First-principles data

Formula	Theory	Remark	Result
one Ar atom on free-standing monolayer 1H-MoS2 with a vacancy of one Mo and three of its S neighbours (cut from the upper face)	rev-vdW-DF2 on r2SCAN+rVV10 geometries	r2SCAN+rVV10 missed its lab check on the few such cases measured; the defect has reconstructed, with an atom moved to another site; partly strain, at r2SCAN+rVV10's lattice constant	energy relative to the free gas (at the transition state for passing through) 4.07 eV; barrier to pass through the sheet from its physisorption well on the upper side 4.18 eV; barrier from its well within the opening to the highest point of its way through 4.20 eV
one He atom on free-standing graphene with a four-atom hole (one C and its three neighbours)	rev-vdW-DF2 on r2SCAN+rVV10 geometries	r2SCAN+rVV10 missed its lab check on the few such cases measured; partly strain, at r2SCAN+rVV10's lattice constant	energy relative to the free gas (at the transition state for passing through) 0.68 eV; barrier to pass through the sheet from its physisorption well 0.70 eV